First-principles data

orthorhombic SiTi<sub>3</sub> (Cmcm), V<sub>Ti</sub><sup>0</sup> center, Ti-rich / DFT-PBEsol / E<sub>f</sub> 2.7 eV
Ho2CuS (Cmcm, No. 63), neutral Cu-site vacancy (V_Cu), Cu-rich / DFT-r2SCAN / E<sub>f</sub> 1.1 eV
orthorhombic BiCuTe<sub>2</sub> (Pnma), V<sub>Bi</sub><sup>0</sup> center, Bi-rich / DFT-r2SCAN / E<sub>f</sub> 1.2 eV
hexagonal Ba<sub>3</sub>Nb<sub>2</sub>O<sub>9</sub>Sr (P6<sub>3</sub>/m), V<sub>O</sub><sup>0</sup> center, O-rich / DFT-r2SCAN / E<sub>f</sub> 5.6 eV
orthorhombic MgO<sub>5</sub>Zr<sub>2</sub> (Cmcm), V<sub>O</sub><sup>0</sup> center, O-rich / DFT-r2SCAN / E<sub>f</sub> 6.7 eV
rhombohedral BiErTe<sub>3</sub> (R3m), V<sub>Te</sub><sup>0</sup> center, Te-rich / r2SCAN+rVV10 / E<sub>f</sub> 2.1 eV
CaIr4Zn8 (I4/mmm), neutral Zn vacancy, Zn-rich / DFT-r2SCAN / E<sub>f</sub> 1.2 eV
tetragonal AlGa<sub>3</sub>P<sub>4</sub> (I-42m), V<sub>Ga</sub><sup>0</sup> center, Ga-rich / DFT-r2SCAN / E<sub>f</sub> 4.8 eV